DFT results

Sr$_9$Ni$_3$O$_{14}$ (#47); r2SCAN; centre of gravity of the occupied O p-orbital PDOS: -1.78 eV
Sr$_6$Ni$_3$O$_{11}$ (#71); r2SCAN; centre of gravity of the occupied O p-orbital PDOS: -2.06 eV
Sr$_{12}$Ni$_4$O$_{19}$ (#47); r2SCAN; centre of gravity of the occupied O p-orbital PDOS: -1.81 eV